[HISS] oxygen vacancy with 2 incorporated hydrogen atoms near the interface of amorphous HfO2 on amorphous InGaZn4O7, 0.9 Å into the a-InGaZn4O7 from interface 2 (remark: one site in one model; includes a wider rearrangement of the stack; not checked against measurements): total binding energy with respect to 2 isolated H atoms (positive = stable), Fermi level at the a-InGaZn4O7 conduction band edge = 5.64 eV
[r2SCAN] oxygen vacancy with 2 incorporated hydrogen atoms near the interface of amorphous HfO2 on amorphous InGa3Zn2O8, 6.3 Å into the a-InGa3Zn2O8 from interface 1 (remark: one site in one model; a nearby site is lower; a lower state of another sort isn't counted; a lower structure may be missing; the passivant doesn't stay bonded at the defect; not checked against measurements): energy required to remove 2 H as free atoms, with the charge staying at +2 = 6.52 eV
[HISS] oxygen vacancy with 2 incorporated hydrogen atoms near the interface of amorphous HfO2 on amorphous In2O3, 0.0 Å into the a-HfO2 from interface 1 (remark: one site in one model; a lower structure may be missing; not checked against measurements): energy required to remove 2 H as free atoms, with the charge staying at +2 = 5.53 eV, total binding energy with respect to 2 isolated H atoms (positive = stable), Fermi level at the a-In2O3 conduction band edge = 5.53 eV
[r2SCAN] oxygen vacancy with 2 incorporated hydrogen atoms near the interface of amorphous Al2O3 on amorphous InGa3Zn2O8, 1.1 Å into the a-InGa3Zn2O8 from interface 1 (remark: one site in one model; not checked against measurements): energy required to remove 2 H as free atoms, with the charge staying at 0 = 5.13 eV
[HISS] oxygen vacancy with 2 incorporated hydrogen atoms near the interface of amorphous SiO2 on amorphous InGaZnO4, 1.6 Å into the a-SiO2 from interface 1 (remark: one site in one model; a nearby site is lower; a lower state of another sort isn't counted; includes a wider rearrangement of the stack; not checked against measurements): energy required to remove 2 H as free atoms, with the charge staying at +1 = 3.73 eV